Calculations on Ge-substituted Ru(10-11) (one host atom replaced in the top layer) with RPBE on rescaled rev-vdW-DF2 geometries (remark: the same calculation in rev-vdW-DF2 missed its lab check on pure metals) yield an energy to replace one ruthenium atom with germanium using the elemental solids as reservoirs of -1.58 eV and an energy change on moving the impurity to this site from an equivalent site 4.4 Å below the surface of -1.83 eV.
With rev-vdW-DF2, we obtain for the IrAl(110) slab with one Nb atom substituted at the Al site 4.4 Å below its Al/Ir-terminated surface (remark: this method missed its lab check on pure metals) an energy to replace one aluminum atom with niobium using the elemental solids as reservoirs of 1.60 eV.
With r²SCAN+rVV10 on rescaled rev-vdW-DF2 geometries, we obtain for substitutional Ru on one Si site 0.5 Å below the Si-terminated (112) surface of tetragonal MoSi2 (remark: the same calculation in rev-vdW-DF2 missed its lab check on pure metals; metastable, as a structure with a displaced host atom lies lower) an energy to replace one silicon atom with ruthenium using the elemental solids as reservoirs of 1.00 eV and an energy change on moving the impurity to this site from an equivalent site 4.4 Å below the surface of -1.72 eV.
With BEEF-vdW on rescaled rev-vdW-DF2 geometries, we obtain for N in place of one Ru atom 4.2 Å below the Al/Ru-terminated RuAl(110) surface (N relaxes off the site) (remark: the same calculation in rev-vdW-DF2 missed its lab check on pure metals) an energy change on replacing one ruthenium atom with nitrogen drawn from gaseous NH3 less 3/2 H2, the removed atom going to solid ruthenium of 3.05 eV.